compound & system & method & remark & result \\
\hline
a free-standing (001) film of 6 cation layers cut from polar orthorhombic (Pca21) ZrO2 & polar axis c, with 1 × (F⁻ added on the positive face and O replaced by F on the negative face) per 27 Å² cell & r²SCAN+rVV10 & not checked against measurements; the k-mesh can miss a band edge & ionisation energy (polarization's positive face) 6.23 eV; ionisation energy (polarization's negative face) 7.30 eV; electron affinity (polarization's positive face) 2.70 eV; electron affinity (polarization's negative face) 3.77 eV; calculated band gap (counting any surface states) 3.53 eV \\
free-standing slab model of the (101) surface of polar orthorhombic Pmn2_1 HfO$_2$ containing 4 cation layers & Miller indices based on a 3.4 × 5.1 × 3.8 Å unit cell, unpassivated, surfaces named according to the polarization before relaxation & one-shot HSE06 on r²SCAN+rVV10 orbitals and geometries & not checked against measurements; the film left that phase as it relaxed, and what it became depends on the search; the k-mesh can miss a band edge & ionisation energy (polarization's positive face) 8.22 eV; ionisation energy (polarization's negative face) 8.22 eV; electron affinity (polarization's positive face) 2.81 eV; electron affinity (polarization's negative face) 2.81 eV; calculated band gap (counting any surface states) 5.41 eV \\
isolated slab with 6 metal-atom layers built from bulk P42/nmc Hf$_{0.5}$Zr$_{0.5}$O$_2$ in the (110) orientation & cations ordered in alternating Hf and Zr planes, 2 H$_2$O added to each face of the 26 Å² surface cell, Miller indices for a 3.6 × 3.6 × 5.2 Å cell & HSE06 on r²SCAN+rVV10 geometries & not checked against measurements; it may have no barrier to the lower form; sensitive to the arrangement of H; only metastable; the k-mesh can miss a band edge & ionisation energy (mean of both faces) 6.67 eV; electron affinity (mean of both faces) 0.74 eV; calculated band gap (counting any surface states) 5.93 eV \\